We ran DFT (r2SCAN) on the Ta2RuNiSi2 (11-20) surface (space group No. 160) (thickness t = 8.1 Å) and found that its mean NN distance is 2.397 Å, its film thickness (nucleus to nucleus) is 6.173 Å and its shortest nearest-neighbor distance is 2.282 Å.
We ran PET-OMat-S (machine-learned potential) on the AgInS2 (100) surface (space group No. 31) (thickness t = 4.1 Å) and found that its surface formation energy is 0.2 J/m².
When ZrTaV2Ge2 (space group No. 99) is calculated with hybrid DFT (HSE06), the density of states within about 0.4 eV of the Fermi energy is 0.313 states/eV per atom.
We ran r2SCAN+SOC on the Ba3Sr3Ca (0001) surface (space group No. 176) (thickness t = 3.4 Å) and found that its density of states within about 0.2 eV of the Fermi energy is 2.208 states/eV per atom.
We ran WC on the Pd2AuCu2 (001) surface (space group No. 12) (thickness t = 4.3 Å) and found that its workfunction is 4.7 eV.
When the SrPdTe (11-20) surface (space group No. 187) (thickness t = 4.6 Å) is calculated with DFT (r2SCAN), the electron affinity is 2.7 eV.
When Ca2AuCu3Ge4 (space group No. 115) is calculated with DFT (LDA), the density of states within about 0.4 eV of the Fermi energy is 0.383 states/eV per atom.
When the Pt_Ni defect (next to 4 Mn and 8 Ni) in MnFe2Pd4Ni5 (space group No. 123) (x_Pt = 10%) is calculated with DFT-PBEsol, the density of states within about 0.4 eV of the Fermi energy is 0.873 states/eV per atom, the spin polarisation near the Fermi level is -34.04 %, the net μ_spin per cell is 27.58 μB and the maximum local spin moment is 3.364 μB.
We ran DFT (LDA) on Ag2MnGeS4 (space group No. 82) and found that its maximum local spin moment is 4.520 μB.
We ran hybrid DFT (HSE06) on the (010) surface of Ga6P5Sb (space group Cm) (5.9 Å film) and found that its theoretical band gap E_g is 0.4 eV.
When Nb4AsP3 (space group No. 8) is calculated with DFT-PBEsol (remark: doubtful: the average over energy may be far from the value at the Fermi level itself, and can even change the other way), the density of states within about 0.4 eV of the Fermi energy is 0.271 states/eV per atom.
When the Ca_Sr defect in BaSr2AlO4F (space group No. 140) (substituted fraction x = 1/8) is calculated with DFT-PBEsol, the energy of substitution is -0.1 eV.
When cubic TiAl3 is calculated with OFR2, the volume is 15 A^3/atom.
We ran hybrid DFT (HSE06) on the Fe_Cu defect (site 1 of 5) in Co3Ni2Cu5 (space group No. 156) (x_Fe = 20%) and found that its density of states within about 0.4 eV of the Fermi energy is 0.424 states/eV per atom, its spin polarisation near the Fermi level is -46.84 %, its net μ_spin per cell is 10.23 μB and its maximum local spin moment is 3.179 μB.
We ran HISS on the In4AlSb5 (100) surface (space group No. 119) (thickness t = 4.6 Å) and found that its electron affinity is 3.6 eV.
We ran DFT (r2SCAN) on the Al_In^{×} defect (site 1 of 3) in In3Ga4AlAs8 (space group No. 38) (32-atom supercell) and found that its mean outward displacement of first-shell atoms from the defect site is -0.130 Å and its largest host-atom relaxation distance is 0.132 Å.
We ran PBEsol+DMFT on Co2PtNiCu4 (space group No. 156) and found that its long-time d-shell moment in the paramagnet (maximum over sites) is 1.260 μB, its maximum short-time (τ = 0) d-shell moment is 1.762 μB and its effective mass enhancement is 3.176.
When the Ta_Pd defect in Pd2In3 (space group No. 164) (substituted fraction x = 1/12) is calculated with BEEF-vdW, the density of states within about 0.4 eV of the Fermi energy is 0.388 states/eV per atom.
We ran MACE-MPA-0 (machine-learned potential) on Ba4AsSe2 (space group Cmcm) and found that its volume is 40 A^3/atom.
We ran hybrid DFT (HSE06) on the S_O defect (next to 1 Ti) in Ba3ZrTi2O9 (space group No. 38) (substituted fraction x = 1/18) (remark: doubtful: it includes the strain energy of another functional's geometry) and found that its energy of substitution is 3.3 eV.
When Ca2TeF2 (space group Fmmm) is calculated with mBEEF, the volume is 20 A^3/atom.
We ran hybrid DFT (HSE06) on the Li_Cd defect in orthorhombic CdP2 (substituted fraction x = 1/8) (remark: doubtful) and found that its net μ_spin per cell is 0.250 μB and its maximum local spin moment is 0.048 μB.
When the Cs2CdGeTe4 (100) surface (space group No. 121) (thickness t = 4.5 Å) is calculated with HISS+SOC, the theoretical band gap E_g is 2.3 eV.
We ran GAM on the (010) surface of VTaO4 (space group P21/c) (9.4 Å film) and found that its workfunction is 5.3 eV.
When Y substituting for Zr (next to 10 Ge) in Zr4GaGe7 (space group C2) (1 in 16) is calculated with DFT (r2SCAN), the density of states within about 0.4 eV of the Fermi energy is 0.239 states/eV per atom.
When WMo2O6 (space group No. 136) is calculated with DFT-PBEsol, the K_0 is 293 GPa.
We ran hybrid DFT (HSE06) on the (001) surface of BaScTe3 (space group C2/m) (8.1 Å film) and found that its VBM depth below vacuum is 5.0 eV.
We ran DFT (r2SCAN) on CrNi5 (space group Amm2) (remark: doubtful: it includes the strain energy of another functional's geometry) and found that its formation energy from the elements is 0.1 eV atom⁻¹.
We ran BEEF-vdW on the Sn_Fe defect (next to 2 Fe and 6 Si) in Fe2Si (space group No. 164) (substituted fraction x = 1/24) and found that its density of states within about 0.4 eV of the Fermi energy is 0.715 states/eV per atom, its spin polarisation near the Fermi level is 6.01 %, its net μ_spin per cell is 28.97 μB and its maximum local spin moment is 2.645 μB.
We ran rev-vdW-DF2 on Bi substituting for Ge (site 1 of 2) in hexagonal Pd2Ge (space group P-62m) (16.7% Bi) and found that its density of states within about 0.4 eV of the Fermi energy is 0.216 states/eV per atom.
When CuHg2GaSe4 (space group No. 82) is calculated with HSEsol, the theoretical largest gap near E_F is 0.352 eV and the theoretical energy gap between occupied and unoccupied states is 0.352 eV.
We ran HISS on the Al_Sn defect in TiRuIrSn (space group No. 119) (substituted fraction x = 1/8) (remark: doubtful: the cell isn't fully relaxed) and found that its density of states within about 0.4 eV of the Fermi energy is 0.185 states/eV per atom.